DFT results

reaction Ru(tmm)(CO)3* → Ru(tmm)(CO)2* + CO* on Ru(0001) precovered with 10.1 O per nm², 1.59 nm² cell, tmm: trimethylenemethane; RPBE//rev-vdW-DF2 (remark: the clean surface's value is doubtful); energy of the transition state less that on the clean surface, both relative to the gas: 2.23 eV
the reaction MoO2Br2* + Si* → MoO2Br* + SiBr* on Mo(110) precovered with 10.7 Si per nm², 1.12 nm² cell; rev-vdW-DF2 (remark: this method missed its lab check on clean surfaces' barriers; the surface itself rearranges; only an estimate, as no saddle converged); energy of the transition state less that on the clean surface, both relative to the gas: 2.57 eV